DFT results

## NaLuW2O8 (space group #82)
DD-r²SCANH with spin-orbit coupling results
DD-r2SCANH minimum direct gap minus fundamental gap: 0.00 eV

## Pb2(SO4)F2 (space group #15)
r²SCAN+rVV10 results
ΔEf: -1.96 eV/atom

## Li2Ag2SiTe4 (space group #68)
r2SCAN results
V/N: 29.5 Å3/atom

## AlOF (space group Pmmn), orbitals: Al F O
r²SCAN+D4 results
energy cost of exfoliation per unit area (ΔE_exf): 19.7 meV/Å²
Al s-orbital character of the VBM in the freestanding monolayer: 0.0 %
Al p contribution to the monolayer valence band maximum: 0.0 %
F s-orbital character of the VBM in the freestanding monolayer: 0.0 %
F p contribution to the monolayer valence band maximum: 1 %
O s-orbital character of the VBM in the freestanding monolayer: 0.0 %

## U2Fe3Si5 (space group #72)
r2SCAN results
density ρ: 8.69 g/cm³
decomposition energy ΔEd (compound minus competing phases): -14 meV atom⁻¹
E_coh: 5.25 eV/atom
DOS at EF: 0.65 per eV per atom

## Cs2CuFeCl6 (space group #44)
r2SCAN results
total magnetic moment per atom: 0.00 μ_B/atom

## GdNiBi (space group F-43m)
PBE results
total magnetic moment per atom: 0.00 μ_B/atom

## YHBr2 (space group #194)
r²SCAN+rVV10 results
total magnetic moment per atom: 0.00 μ_B/atom